When the gas-phase dissociative electron attachment e⁻ + GaMe2(NMe2) → GaMe2 + NMe2⁻ is calculated with ωB97M-V//ωB97X-D3(BJ) (remark: not checked against measurements), the thermochemical threshold at 0 K is 2.93 eV.

We ran ωB97M-V//ωB97X-D3(BJ) on the gas-phase ion-pair formation e⁻ + NbF5(C2H4) → NbF4(C2H4)⁺ + F⁻ + e⁻ (remark: not checked against measurements) and found that its thermochemical threshold at 0 K is 9.50 eV.

When the gas-phase dissociative electron attachment e⁻ + SiCl2(NEtMe) → SiCl(NEtMe) + Cl⁻ is calculated with PBE0-D3(BJ)//ωB97X-D3(BJ) (remark: not checked against measurements), the thermochemical threshold at 0 K is -0.67 eV.

When the gas-phase dissociative electron attachment e⁻ + SiMe3 → SiMe2⁻ + CH3 is calculated with CCSD(T)//ωB97X-D3(BJ) (remark: not checked against measurements), the thermochemical threshold at 0 K is 2.20 eV.

When dissociative electron attachment to gas-phase ScBr3 yielding Br⁻ and ScBr2 is calculated with B2GP-PLYP-D3(BJ)//ωB97X-D3(BJ) (remark: not checked against measurements), the thermochemical threshold at 0 K is 1.37 eV.

When the gas-phase dissociative ionization e⁻ + GeMe3(NMe2) → GeMe2(NMe2)⁺ + CH3 + 2 e⁻ is calculated with r2SCAN-D4//ωB97X-D3(BJ) (remark: not checked against measurements), the thermochemical threshold at 0 K is 8.75 eV.

When the gas-phase dissociative ionization e⁻ + SiH2(OiPr) → SiH(OiPr) + H⁺ + 2 e⁻ is calculated with PBE0-D3(BJ)//ωB97X-D3(BJ) (remark: not checked against measurements), the thermochemical threshold at 0 K is 16.01 eV.

We ran PBE0-D3(BJ)//ωB97X-D3(BJ) on the gas-phase DEA channel B(SH) + e⁻ → B⁻ + SH (remark: not checked against measurements) and found that its thermochemical threshold at 0 K is 3.65 eV.

When the gas-phase dissociative ionization e⁻ + MoCl2(OEt) → MoCl(OEt) + Cl⁺ + 2 e⁻ is calculated with PBE0-D3(BJ)//ωB97X-D3(BJ) (remark: not checked against measurements), the thermochemical threshold at 0 K is 17.19 eV.

When the gas-phase dissociative ionization e⁻ + GaMeCl → GaMe⁺ + Cl + 2 e⁻ is calculated with ωB97M-V//ωB97X-D3(BJ) (remark: not checked against measurements), the thermochemical threshold at 0 K is 10.70 eV.

When the gas-phase dissociative ionization e⁻ + GaMe3(PMe3) → GaMe3 + PMe3⁺ + 2 e⁻ is calculated with B2GP-PLYP-D3(BJ)//ωB97X-D3(BJ) (remark: not checked against measurements), the thermochemical threshold at 0 K is 8.52 eV.

When the gas-phase dissociative ionization e⁻ + GaMeEt → GaEt⁺ + CH3 + 2 e⁻ is calculated with PBE0-D3(BJ)//ωB97X-D3(BJ) (remark: not checked against measurements), the thermochemical threshold at 0 K is 8.77 eV.

We ran r2SCAN-D4//ωB97X-D3(BJ) on the polar dissociation of an isolated GeI3 molecule to GeI2⁺ and I⁻ by electron impact (remark: not checked against measurements) and found that its thermochemical threshold at 0 K is 7.04 eV.

When the gas-phase dissociative ionization e⁻ + BCl2I → BClI⁺ + Cl + 2 e⁻ is calculated with ωB97M-V//ωB97X-D3(BJ) (remark: not checked against measurements), the thermochemical threshold at 0 K is 12.03 eV.

We ran CCSD(T)//ωB97X-D3(BJ) on the gas-phase dissociative ionization e⁻ + SiF2(SH) → SiF2 + SH⁺ + 2 e⁻ (remark: not checked against measurements) and found that its thermochemical threshold at 0 K is 12.06 eV.

When the gas-phase dissociative ionization e⁻ + TiCp2Me → TiCp2 + CH3⁺ + 2 e⁻ is calculated with PBE0-D3(BJ)//ωB97X-D3(BJ) (remark: not checked against measurements), the thermochemical threshold at 0 K is 12.05 eV.

We ran r2SCAN-D4//ωB97X-D3(BJ) on the gas-phase ion-pair formation e⁻ + Hf(CF3)(OMe)3 → Hf(CF3)(OMe)2⁺ (rearranged) + OCH3⁻ + e⁻ (remark: not checked against measurements) and found that its thermochemical threshold at 0 K is 8.69 eV.

We ran ωB97M-V//ωB97X-D3(BJ) on the W⁺ + H + 2e⁻ channel of gas-phase WH electron ionization (remark: not checked against measurements; includes a large, rough spin-orbit shift) and found that its thermochemical threshold at 0 K is 10.45 eV.

We ran r2SCAN-D4//ωB97X-D3(BJ) on gas-phase dissociative attachment (e + (CF3)2C=CH2 → H + (CF3)2CCH⁻) (parent molecule: hexafluoroisobutene) (remark: not checked against measurements) and found that its thermochemical threshold at 0 K is 2.48 eV.

We ran PBE0-D3(BJ)//ωB97X-D3(BJ) on dissociative electron attachment to gas-phase MoOBr3 yielding Br⁻ and MoOBr2 (remark: not checked against measurements) and found that its thermochemical threshold at 0 K is -0.48 eV.

When the gas-phase electron-impact dissociative ionization GaH3(OH2) + e⁻ → H⁺ + GaH2(OH2) + 2e⁻ is calculated with CCSD(T)//ωB97X-D3(BJ) (remark: not checked against measurements), the thermochemical threshold at 0 K is 17.13 eV.

When Cl atom elimination from WOCl upon gas-phase electron capture to leave the WO⁻ anion is calculated with B2GP-PLYP-D3(BJ)//ωB97X-D3(BJ) (remark: not checked against measurements), the thermochemical threshold at 0 K is 3.63 eV.

We ran CCSD(T)//ωB97X-D3(BJ) on the gas-phase dissociative ionization e⁻ + MgH(tBu) → Mg(tBu) + H⁺ + 2 e⁻ (remark: not checked against measurements) and found that its thermochemical threshold at 0 K is 16.48 eV.

When the gas-phase ion-pair formation e⁻ + Ga(SiMe3)Cl2 → Ga(SiMe3)Cl⁺ (rearranged) + Cl⁻ + e⁻ is calculated with B2GP-PLYP-D3(BJ)//ωB97X-D3(BJ) (remark: not checked against measurements), the thermochemical threshold at 0 K is 6.18 eV.

When the gas-phase DI channel e⁻ + SF3Cl → 2e⁻ + SF2Cl⁺ + F is calculated with ωB97M-V//ωB97X-D3(BJ) (remark: not checked against measurements), the thermochemical threshold at 0 K is 11.85 eV.

When the gas-phase dissociative ionization e⁻ + BMe2Br → BMe2 + Br⁺ + 2 e⁻ is calculated with B2GP-PLYP-D3(BJ)//ωB97X-D3(BJ) (remark: not checked against measurements), the thermochemical threshold at 0 K is 16.17 eV.

When dissociative electron attachment to gas-phase SnOBr yielding Br⁻ and SnO is calculated with ωB97M-V//ωB97X-D3(BJ) (remark: not checked against measurements), the thermochemical threshold at 0 K is -1.83 eV.

When dissociative electron attachment to gas-phase MoO2ClBr yielding Br⁻ and MoO2Cl is calculated with ωB97M-V//ωB97X-D3(BJ) (remark: not checked against measurements), the thermochemical threshold at 0 K is 0.16 eV.

When the gas-phase dissociative electron attachment e⁻ + GaCl2(SMe) → GaCl(SMe)⁻ + Cl is calculated with B2GP-PLYP-D3(BJ)//ωB97X-D3(BJ) (remark: not checked against measurements), the thermochemical threshold at 0 K is 1.67 eV.

When H atom elimination from GeH2Cl upon gas-phase electron capture to leave the GeHCl⁻ anion is calculated with CCSD(T)//ωB97X-D3(BJ) (remark: not checked against measurements), the thermochemical threshold at 0 K is 0.63 eV.

We ran PBE0-D3(BJ)//ωB97X-D3(BJ) on Cl atom elimination from WF2Cl2 upon gas-phase electron capture to leave the WF2Cl⁻ anion (remark: not checked against measurements) and found that its thermochemical threshold at 0 K is 2.55 eV.

We ran ωB97M-V//ωB97X-D3(BJ) on the gas-phase dissociative ionization e⁻ + ZrCpH → ZrH⁺ + Cp + 2 e⁻ (remark: not checked against measurements; unsure, as CCSD(T) disagrees) and found that its thermochemical threshold at 0 K is 11.15 eV.